Computed values

According to HSE, Ga incorporated on the Al sublattice neighboring Ti incorporated on the Al sublattice in aluminum nitride AlN (q = 0, S = 1/2, approximately C1 symmetry) has a sum of Al atomic spin populations of 0.04 electrons, a sum of Ga atomic spin populations of 0.01 electrons, a sum of N atomic spin populations of 0.08 electrons and a sum of Ti atomic spin populations of 0.87 electrons. According to HSE, Al on In's site next to Mg on In's site in bixbyite In2O3 (Ia-3) (charge 0, spin 1/2, on the In site with 6 O at a mean 2.18 Å and the In site with 6 O at a mean 2.19 Å, about C1 symmetry) (remark: a lower, rearranged state exists) has a sum of Al atomic spin populations of -0.01 electrons, a sum of In atomic spin populations of -0.01 electrons, a sum of Mg atomic spin populations of 0.00 electrons and a sum of O atomic spin populations of 1.03 electrons. At the r2SCAN on HSE06 geometries level, Ge incorporated on the Al sublattice neighboring Zr incorporated on the Al sublattice in alpha-Al2O3 (q = +1, S = 1/2, approximately C3 symmetry) (remark: this charge is never the stable one) shows a sum of Al atomic spin populations of 0.02 electrons, a sum of Ge atomic spin populations of 0.37 electrons, a sum of O atomic spin populations of 0.56 electrons and a sum of Zr atomic spin populations of 0.06 electrons. According to DD-PBE0 on HSE06 geometries, Al incorporated on the Y sublattice neighboring the O vacancy in cubic Y2O3 (Ia-3) (defect charge -1, S = 1/2, Y position (6 × O, d_avg = 2.28 Å), ~C1 point symmetry) has a sum of Al atomic spin populations of 0.11 electrons, a sum of O atomic spin populations of 0.27 electrons and a sum of Y atomic spin populations of 0.62 electrons. At the r2SCAN on HSE06 geometries level, Al incorporated on the Ge sublattice neighboring Si incorporated on the Ge sublattice in rutile GeO2 (net charge 0, electron spin 1/2, roughly Cs local symmetry) shows a sum of Al atomic spin populations of -0.01 electrons, a sum of Ge atomic spin populations of -0.03 electrons, a sum of O atomic spin populations of 1.04 electrons and a sum of Si atomic spin populations of -0.01 electrons. At the PBEsol on HSE06 geometries level, Al incorporated on the Si sublattice neighboring antisite Si on the N sublattice in β-Si3N4 (defect charge +1, S = 1/2, N position (3 × Si, d_avg = 1.73 Å), ~C1 point symmetry) (remark: this charge is never the stable one) shows a sum of Al atomic spin populations of 0.09 electrons, a sum of N atomic spin populations of 0.35 electrons and a sum of Si atomic spin populations of 0.56 electrons. According to DD-PBE0 on HSE06 geometries, Al incorporated on the Sn sublattice neighboring Ga incorporated on the Sn sublattice in rutile SnO2 (P42/mnm) (net charge -1, electron spin 1/2, roughly Cs local symmetry) has a sum of Al atomic spin populations of -0.01 electrons, a sum of Ga atomic spin populations of -0.01 electrons, a sum of O atomic spin populations of 1.02 electrons and a sum of Sn atomic spin populations of -0.01 electrons. According to DD-PBE0 on HSE06 geometries, Al on Si's site next to B on Si's site in Si2N2O (Cmc21) (charge -1, spin 1/2, about C1 symmetry) has a sum of Al atomic spin populations of 0.00 electrons, a sum of B atomic spin populations of -0.01 electrons, a sum of N atomic spin populations of 0.94 electrons, a sum of O atomic spin populations of 0.06 electrons and a sum of Si atomic spin populations of 0.01 electrons. According to HSE, Al at a substitutional site neighboring B at a substitutional site in diamond (C) (net charge +1, electron spin 1/2, roughly Cs local symmetry) (remark: probably depends on the cell's size) has a sum of Al atomic spin populations of 0.05 electrons, a sum of B atomic spin populations of 0.00 electrons and a sum of C atomic spin populations of 0.95 electrons. At the PBEsol on HSE06 geometries level, Al incorporated on the Hf sublattice neighboring W incorporated on the Hf sublattice in monoclinic HfO2 (q = -1, S = 1, approximate C1 symmetry) shows a sum of Al atomic spin populations of 0.01 electrons, a sum of Hf atomic spin populations of 0.11 electrons, a sum of O atomic spin populations of 0.50 electrons and a sum of W atomic spin populations of 1.38 electrons. At the r2SCAN on HSE06 geometries level, Al at a substitutional site neighboring N at a substitutional site in Ge (experimental lattice parameters, q = -1, S = 1/2, approximately Cs symmetry) (remark: this charge is never the stable one) shows a sum of Al atomic spin populations of 0.01 electrons, a sum of Ge atomic spin populations of 0.85 electrons and a sum of N atomic spin populations of 0.14 electrons. At the HSE level, Al incorporated on the Hf sublattice neighboring C incorporated on the O sublattice in hafnium zirconium oxide HfZrO4 (Pc) (polar o-phase, (001) planes stacked Hf/Zr/Hf/Zr, q = 0, spin state S = 1/2, O site with a first shell of 2 Hf + 1 Zr at d_avg = 2.11 Å, local symmetry ~C1) shows a sum of Al atomic spin populations of 0.01 electrons, a sum of C atomic spin populations of 0.75 electrons, a sum of Hf atomic spin populations of 0.02 electrons, a sum of O atomic spin populations of 0.20 electrons and a sum of Zr atomic spin populations of 0.02 electrons. At the HSE level, Al incorporated on the La sublattice neighboring the O vacancy in A-La2O3 (defect charge -2, spin quantum number 1, O lattice site coordinated to 4 La, ⟨d⟩ = 2.39 Å, point symmetry approx. C1) (remark: the ground state is unsure; probably depends on the cell's size) shows a sum of Al atomic spin populations of 0.01 electrons, a sum of La atomic spin populations of 1.14 electrons and a sum of O atomic spin populations of 0.85 electrons.